First-principles data

## OH-terminated a-Al2O3 (rearranged) after substitution of F for 1.8 OH per nm², 1.11 nm² surface cell
r²SCAN+rVV10 results
remark: one patch of a glass that a learned potential made
vacuum level shift relative to the unmodified surface, referenced to the electrostatic potential deep in the slab: 0.51 eV

## anatase TiO2(101) with 1.7 HCl per nm² adsorbed on the clean surface, 1.16 nm² surface cell
r²SCAN+rVV10 results
vacuum level shift relative to the unmodified surface, referenced to the electrostatic potential deep in the slab: 0.45 eV

## otherwise bare amorphous HfO2 slab carrying 2.5 adsorbed HF per nm², 1.20 nm² surface cell
rev-vdW-DF2//r²SCAN+rVV10 results
remark: a rebuilt layer, which a real surface needn't reach; one patch of a glass that a learned potential made
vacuum level shift relative to the unmodified surface, referenced to the electrostatic potential deep in the slab: -0.65 eV

## 4H-SiC(0001), with one H on each top Si atom, after adsorbing 3.1 HCl per nm², 0.98 nm² surface cell
RPBE//r²SCAN+rVV10 results
remark: a rebuilt layer, which a real surface needn't reach; on the hexagonally stacked one of this polytype's two terraces; r2SCAN+rVV10 missed its lab check on level shifts
vacuum level shift relative to the unmodified surface, referenced to the electrostatic potential deep in the slab: 0.38 eV

## partially F-substituted Si(111):H (one H per top Si atom, 7.8 H nm⁻² exchanged for F), 1.15 nm² surface cell
RPBE//r²SCAN+rVV10 results
remark: r2SCAN+rVV10 missed its lab check on level shifts
vacuum level shift relative to the unmodified surface, referenced to the electrostatic potential deep in the slab: 1.79 eV

## AlN(10-10), with one F on each top Al and one H on each top N, after adsorbing 4.3 HF per nm², 0.93 nm² surface cell
RPBE//r²SCAN+rVV10 results
remark: a rebuilt layer, which a real surface needn't reach
vacuum level shift relative to the unmodified surface, referenced to the electrostatic potential deep in the slab: -0.80 eV

## OH-covered m-ZrO2(-111) with 4.5 nm⁻² bridge-bonded OH, after one-for-one Br-for-OH exchange of 3.0 OH nm⁻², 1.33 nm² surface cell
RPBE//r²SCAN+rVV10 results
vacuum level shift relative to the unmodified surface, referenced to the electrostatic potential deep in the slab: 1.23 eV

## reorganized amorphous SiO2 surface with fluorine after HF adsorption to a coverage of 2.8 nm⁻², 1.45 nm² surface cell
RPBE//r²SCAN+rVV10 results
remark: a rebuilt layer, which a real surface needn't reach; one patch of a glass that a learned potential made
vacuum level shift relative to the unmodified surface, referenced to the electrostatic potential deep in the slab: -0.49 eV

## surface-hydroxylated hexagonal La2O3(0001) with a rearranged, OH-bearing structure, after adsorption of 3.3 × 10¹⁴ HF molecules/cm², 1.20 nm² surface cell
r²SCAN+rVV10 results
remark: a rebuilt layer, which a real surface needn't reach
vacuum level shift relative to the unmodified surface, referenced to the electrostatic potential deep in the slab: 0.37 eV

## GaN(0001) having three Ga–OH and one Ga–H2O per four top-layer Ga atoms, with 2.9 Ga–OH per nm² then converted to Ga–F, 1.05 nm² surface cell
RPBE//r²SCAN+rVV10 results
remark: the polar slab has an unscreened field; the starting surface has a lower form
vacuum level shift relative to the unmodified surface, referenced to the electrostatic potential deep in the slab: 0.42 eV

## initially bare bixbyite Y2O3(111), after replacing 4.6 O per nm² by 2 Cl each, 1.94 nm² cell
RPBE//r²SCAN+rVV10 results
remark: a rebuilt layer, which a real surface needn't reach
vacuum level shift relative to the unmodified surface, referenced to the electrostatic potential deep in the slab: 1.32 eV

## hydroxylated β-Ga2O3(010) slab with initial terminal and bridging OH densities of 5.8 and 5.8 nm⁻², respectively, and Cl in place of 8.7 OH per nm², 1.37 nm² surface cell
r²SCAN+rVV10 results
remark: a rebuilt layer, which a real surface needn't reach
vacuum level shift relative to the unmodified surface, referenced to the electrostatic potential deep in the slab: 1.68 eV

## β-Si3N4(0001) with 6.0 NH2 and 6.0 NH per nm², after adsorbing 4.0 HCl per nm², 1.50 nm² surface cell
rev-vdW-DF2//r²SCAN+rVV10 results
vacuum level shift relative to the unmodified surface, referenced to the electrostatic potential deep in the slab: 1.87 eV

## Br-covered Ge(100) at 4.7 Br atoms/nm², starting from the clean p(2×2) buckled-dimer surface, 1.28 nm² surface cell
rev-vdW-DF2//r²SCAN+rVV10 results
remark: r2SCAN+rVV10 missed its lab check on level shifts
vacuum level shift relative to the unmodified surface, referenced to the electrostatic potential deep in the slab: 1.01 eV

## initially pristine wurtzite ZnO(10-10) with HF adsorbed at 3.0 nm⁻², 1.34 nm² surface cell
rev-vdW-DF2//r²SCAN+rVV10 results
vacuum level shift relative to the unmodified surface, referenced to the electrostatic potential deep in the slab: 1.08 eV

## hydroxyl-terminated bixbyite In2O3(111) (3.4 bridging OH nm⁻²) with an additional 4.5 HF nm⁻² adsorbed, 1.78 nm² surface cell
RPBE//r²SCAN+rVV10 results
remark: a rebuilt layer, which a real surface needn't reach
vacuum level shift relative to the unmodified surface, referenced to the electrostatic potential deep in the slab: 1.20 eV

## structurally rearranged OH-functionalized amorphous Ta2O5 that has adsorbed 1.6 HF molecules per square nanometer, 1.27 nm² surface cell
r²SCAN+rVV10 results
remark: one patch of a glass that a learned potential made
vacuum level shift relative to the unmodified surface, referenced to the electrostatic potential deep in the slab: 0.53 eV

## otherwise bare amorphous InGaZnO4 slab carrying 7.7 adsorbed HCl per nm², 1.16 nm² surface cell
r²SCAN+rVV10 results
remark: a rebuilt layer, which a real surface needn't reach; one patch of a glass that a learned potential made
vacuum level shift relative to the unmodified surface, referenced to the electrostatic potential deep in the slab: 0.03 eV

## F-substituted α-MoO3(010) (initially bare, 1.5 O replaced per nm², 2 F per replaced O), 1.29 nm² surface cell
HSE06//r²SCAN+rVV10 results
remark: the slab may be too thin
vacuum level shift relative to the unmodified surface, referenced to the electrostatic potential deep in the slab: -0.08 eV

## MgO(100), starting from the clean surface, with 0.7 O per nm² each exchanged for 2 Cl, 1.41 nm² surface cell
RPBE//r²SCAN+rVV10 results
vacuum level shift relative to the unmodified surface, referenced to the electrostatic potential deep in the slab: 1.06 eV